First-principles data

r2SCAN meta-GGA predicts that a bismuth atom occupying a sulfur lattice site (Bi_{S}) in a sheet of SnSSe (1 in 12) has a total spin magnetic moment of the cell of 1 μ_B and a largest local spin magnetic moment μ_spin of 0.321 μ_B.

N12 predicts that Y substituting for Ca in CaCuF5 [C2/c] (1 in 4) (remark: not the ground state; doubtful: the moment doesn't fit the electron count, so bands are partly filled on this k-mesh) has a total spin magnetic moment of the cell of 6.669 μ_B and a largest local spin magnetic moment μ_spin of 0.969 μ_B.

PBEsol+U predicts that neutral interstitial copper (Cuᵢ) in ScAgP₂O₇ [C2] (33-atom cell) (remark: doubtful) has a total spin magnetic moment of the cell of 0.002 μ_B and a largest local spin magnetic moment μ_spin of 0.000 μ_B.

r2SCAN meta-GGA predicts that a nitrogen atom occupying an oxygen lattice site (N_{O}) (site 2 of 3) in ordered Hg₀.₂₅Zn₀.₇₅O [Pmn2₁] (1 in 16) has a total spin magnetic moment of the cell of 1 μ_B and a largest local spin magnetic moment μ_spin of 0.474 μ_B.

HSE06 hybrid DFT gives a phosphorus atom occupying a carbon lattice site (P_{C}) in Cr₄GeC₂As [P6̄m2] (1 in 8) (remark: doubtful) a total spin magnetic moment of the cell of 44.17 μ_B.

DFT (PBEsol) gives a lithium atom occupying an aluminum lattice site (Li_{Al}) (site 2 of 2) in rhombohedral aluminum carbide (1 in 16) (remark: doubtful) a total spin magnetic moment of the cell of 0.405 μ_B and a largest local spin magnetic moment μ_spin of 0.084 μ_B.

r2SCAN meta-GGA predicts that a nickel atom occupying a zinc lattice site (Ni_{Zn}) (site 1 of 2) in Mg₃Cd₂Zn₂O₇ [Cm] (1 in 6) has a total spin magnetic moment of the cell of 2 μ_B and a largest local spin magnetic moment μ_spin of 1.644 μ_B.

DFT (PBEsol) gives a neutral vacancy on the cadmium sublattice (V_{Cd}) in CsK₂CdF₅ [Immm] (36-atom cell) a total spin magnetic moment of the cell of 2 μ_B and a largest local spin magnetic moment μ_spin of 0.204 μ_B.

optB88-vdW gives a strontium atom occupying a lanthanum lattice site (Sr_{La}) in Ba₂LaTaO₆ [R3̄] (1 in 4) a total spin magnetic moment of the cell of 1 μ_B and a largest local spin magnetic moment μ_spin of 0.061 μ_B.

r2SCAN meta-GGA gives an aluminum atom occupying a silicon lattice site (Al_{Si}) (site 2 of 3) in silica [C2/m] (1 in 12) a total spin magnetic moment of the cell of 1 μ_B and a largest local spin magnetic moment μ_spin of 0.182 μ_B.

DFT (PBEsol) predicts that a neutral vacancy on the boron sublattice (V_{B}) (site 1 of 3) in Sr₂H₃B₅O₁₁ [C2] (42-atom cell) has a total spin magnetic moment of the cell of 3 μ_B and a largest local spin magnetic moment μ_spin of 0.501 μ_B.

TM gives a molybdenum atom occupying a calcium lattice site (Mo_{Ca}) in calcium orthostannate [Pbam] (1 in 8) (remark: doubtful: the moment doesn't fit the electron count, so bands are partly filled on this k-mesh) a total spin magnetic moment of the cell of 2.674 μ_B and a largest local spin magnetic moment μ_spin of 2.168 μ_B.

PBEsol+SOC predicts that a barium atom occupying a rubidium lattice site (Ba_{Rb}) (4-fold site) in Rb₂PdO₂ [Cmc2₁] (1 in 12) has a total spin magnetic moment of the cell of 0.996 μ_B, a largest local spin magnetic moment μ_spin of 0.270 μ_B and a largest absolute orbital contribution to an atom's magnetic moment of 0.021 μ_B.

rVV10 predicts that Nb substituting for V in V2CdCl6 [C2/m] (1 in 6) (remark: not the ground state; doubtful: the cells may be in different spin or electronic states, so their differences needn't come from the stated change) has a total spin magnetic moment of the cell of 12 μ_B.

DFT (PBEsol) gives Ca substituting for Pu in PuCl3 [P63/m] (1 in 6) a total spin magnetic moment of the cell of 24 μ_B and a largest local spin magnetic moment μ_spin of 4.582 μ_B.

rev-vdW-DF2 gives O substituting for N (site 2 of 8) in InAl3N4 [Pm] (1 in 16) a total spin magnetic moment of the cell of 0.925 μ_B and a largest local spin magnetic moment μ_spin of 0.203 μ_B.

HSE06 hybrid DFT gives a silicon atom occupying a carbon lattice site (Si_{C}) (site 3 of 3) in Ti₄Cr₂C₃N₃ [P3m1] (1 in 12) a total spin magnetic moment of the cell of 15.15 μ_B and a largest local spin magnetic moment μ_spin of 2.623 μ_B.

DFT-LDA gives P substituting for Se in chalcopyrite AgAlSe2 [I-42d] (1 in 16) a total spin magnetic moment of the cell of 0.980 μ_B and a largest local spin magnetic moment μ_spin of 0.459 μ_B.

N12 predicts that a silicon atom occupying an aluminum lattice site (Si_{Al}) in NaMg₂AlS₄ [I4̄2m] (1 in 8) (remark: doubtful: the moment doesn't fit the electron count, so bands are partly filled on this k-mesh) has a total spin magnetic moment of the cell of 0.751 μ_B and a largest local spin magnetic moment μ_spin of 0.169 μ_B.

r2SCAN meta-GGA gives a gold atom occupying a silicon lattice site (Au_{Si}) in 3C-silicon carbide (1 in 27) (remark: doubtful) a total spin magnetic moment of the cell of 0.185 μ_B and a largest local spin magnetic moment μ_spin of 0.024 μ_B.

DFT (PBEsol) predicts that a neutral N vacancy (site 1 of 3) in BaFeN3 [P-1] (30-atom cell) has a total spin magnetic moment of the cell of 0.997 μ_B and a largest local spin magnetic moment μ_spin of 1.020 μ_B.

M06-SX predicts that Bi substituting for Se (site 3 of 4) in Ga8Te3Se4S [P1] (1 in 8) (remark: doubtful) has a total spin magnetic moment of the cell of 0.500 μ_B and a largest local spin magnetic moment μ_spin of 0.147 μ_B.

r2SCAN+rVV10 predicts that a lead atom occupying a silver lattice site (Pb_{Ag}) in FrAg₂CuSe₂ [C2/m] (1 in 8) has a total spin magnetic moment of the cell of 1 μ_B and a largest local spin magnetic moment μ_spin of 0.268 μ_B.

r2SCAN meta-GGA gives a platinum atom occupying a sodium lattice site (Pt_{Na}) (site 1 of 2) in Na₂Li₂NpO₅ [Cm] (1 in 8) a total spin magnetic moment of the cell of 5 μ_B.

HLE16 predicts that a neutral vacancy on the fluorine sublattice (V_{F}) (3-fold site) in CsMnF₄ [P4/n] (24-atom cell) has a total spin magnetic moment of the cell of 17 μ_B and a largest local spin magnetic moment μ_spin of 4.657 μ_B.

r2SCAN+rVV10 gives a neutral vacancy on the magnesium sublattice (V_{Mg}) in MgCrGaS₄ [Imma] (28-atom cell) a total spin magnetic moment of the cell of 10 μ_B and a largest local spin magnetic moment μ_spin of 2.753 μ_B.

DFT (PBEsol) predicts that a rhodium atom occupying a tin lattice site (Rh_{Sn}) in strontium stannate [Imma] (12.5% Rh) has a total spin magnetic moment of the cell of 1 μ_B and a largest local spin magnetic moment μ_spin of 0.527 μ_B.

r2SCAN meta-GGA gives a zinc atom occupying a lithium lattice site (Zn_{Li}) in rubidium lithium molybdate [Cc] (1 in 4) a total spin magnetic moment of the cell of 1 μ_B and a largest local spin magnetic moment μ_spin of 0.431 μ_B.

r2SCAN meta-GGA predicts that a neutral vacancy on the oxygen sublattice (v_{O}) (3-fold site) in SrAlVO₅ [C2/c] (32-atom cell) has a total spin magnetic moment of the cell of 2 μ_B and a largest local spin magnetic moment μ_spin of 0.766 μ_B.

HSE06 hybrid DFT gives a neutral vacancy on the phosphorus sublattice (V_{P}) in CsCaP [P4/nmm] (48-atom cell) (remark: doubtful) a total spin magnetic moment of the cell of 1 μ_B.

r2SCAN+rVV10 gives a neutral Ge vacancy in SnGe2SiO8 [P2/m] (48-atom cell) a total spin magnetic moment of the cell of 4 μ_B and a largest local spin magnetic moment μ_spin of 0.672 μ_B.

rVV10 predicts that a niobium atom occupying a bismuth lattice site (Nb_{Bi}) (next to 3 S) in sulphotsumoite (Bi₃Te₂S) (1 in 18) (remark: doubtful: the moment doesn't fit the electron count, so bands are partly filled on this k-mesh) has a total spin magnetic moment of the cell of 1.674 μ_B and a largest local spin magnetic moment μ_spin of 0.579 μ_B.